Calculated properties

cubic InB3P4 [P-43m, no. 215] by AM05 -> volume 15 Å³/atom
C15b Laves phase MgCu4Sn, under 4 GPa pressure by GGA-PBEsol (remark: doubtful) -> electronic DOS in a window of about ±0.2 eV centered on the Fermi energy 0.140 states/eV per atom
cubic RbAgF3 [Pm-3m, no. 221], uniaxially strained by -0.5% along [111] by SevenNet-0 (machine-learned potential) -> E(ε) − E(0) 0.035 meV per atom, axial stress under uniaxial loading (tensile positive) -0.126 GPa
GaBSb2 [R3m] by LDA (VWN) -> electronic DOS in a window of about ±0.2 eV centered on the Fermi energy 0.064 states/eV per atom